First-principles data

| Formula | Functional | Remark | Singlet TS enthalpy relative to isolated reactants (T = 298 K) [kJ/mol] |
|---|---|---|---|
| gas-phase ligand exchange between Si(CH$_{3}$)(OCH$_{3}$)$_{3}$ and Al(CH$_{3}$)$_{3}$ to form Si(CH$_{3}$)$_{2}$(OCH$_{3}$)$_{2}$ and Al(CH$_{3}$O)(CH$_{3}$)$_{2}$ | PW6B95-D3(BJ)//ωB97X-D3(BJ) | not checked against measurements | 20.4 |